DFT results

| Crystal | System | Method | Remark | Result |
|---|---|---|---|---|
| the gas-phase reaction CH3CH2SH + SiF(OSiH3)3 → HF + Si(OSiH3)3(SCH2CH3) | second reactant: a molecular model of a fluoride; surface modeled: silica | r²SCAN-D4//ωB97X-D3(BJ) | not checked against measurements | enthalpy of the singlet transition state relative to the separated reactants at 298 K 140.6 kJ/mol |
| gas-phase reaction Al(CH₃)₃ + N₂H₄ → Al(NH₂NH)(CH₃)₂ + CH₄ | - | PBE0-D3(BJ)//ωB97X-D3(BJ) | the same calculation in ωB97M-V missed its lab check on activation energies | enthalpy of the singlet transition state relative to the separated reactants at 298 K 3.4 kJ/mol |
| gas-phase reaction SnH3(SH) → SnH2 + H2S | - | ωB97M-V//PBE0-D3(BJ) | not checked against measurements | single-step enthalpy barrier at 298 K 193.3 kJ/mol; one-step free-energy barrier, ΔG‡, at T = 298 K and p = 1 bar 193 kJ/mol; one-step free-energy barrier, ΔG‡, at T = 500 K and p = 1 bar 192 kJ/mol; one-step free-energy barrier, ΔG‡, at T = 700 K and p = 1 bar 191 kJ/mol |
| gas-phase reaction Si3H8 → SiH3SiSiH3 + H2 | - | CCSD(T)//PBE0-D3(BJ) | the same calculation in ωB97M-V missed its lab check on main-group barriers; the saddle lies below the separated products | single-step activation enthalpy at 298 K 201.9 kJ/mol |
| the gas-phase reaction W(OMe)6 → WH(OMe)5 + HCHO | - | r²SCAN-D4//PBE0-D3(BJ) | not checked against measurements | single-step enthalpy barrier at 298 K 227.9 kJ/mol |
| exchange reaction SiCl₄(g) + SiH(CH₃)₃(g) → SiHCl₃(g) + SiCl(CH₃)₃(g) | - | CCSD(T)//ωB97X-D3(BJ) | not checked against measurements | enthalpy of the singlet transition state relative to the separated reactants at 298 K 177.0 kJ/mol |
| the gas-phase reaction CH2CCHC(CH2)OH → CH2CCHCCH + H2O | - | r²SCAN-D4//PBE0-D3(BJ) | the same calculation in ωB97M-V missed its lab check on main-group barriers | single-step activation enthalpy at 298 K 275.1 kJ/mol |
| the gas-phase reaction In(OEt) → InH + MeCHO | - | ωB97M-V | not checked against measurements; the saddle lies below the separated products | single-step enthalpy barrier at 298 K 127.5 kJ/mol; one-step free-energy barrier, ΔG‡, at T = 298 K and p = 1 bar 127 kJ/mol; one-step free-energy barrier, ΔG‡, at T = 500 K and p = 1 bar 126 kJ/mol; one-step free-energy barrier, ΔG‡, at T = 700 K and p = 1 bar 123 kJ/mol; ΔS^‡ for one step at 298 K, 1 bar 0 J/(mol K) |